According to PET-OMat-S (machine-learned potential), MgCdSi2Sb4 (I-4, #82) has a bulk modulus B of 42 GPa.
According to PBEsol, CaIrGaSi (R3m, #160) has a bulk modulus B of 92 GPa.